Calculated properties

Task: estimate the HSE06+D3 result for a sheet of YBiO2I2 (space group P4mm) (3 layers).
Answer: energy of cleavage 0.20 J m⁻²

Task: estimate the SG4 result for neutral antisite Ta on the Ti sublattice (Ta_Ti) in TiTaMoRu (space group F-43m) (32 atoms per supercell, pure elements as reference) (remark: doubtful: it includes the strain energy of another functional's geometry).
Answer: E_form 0.02 eV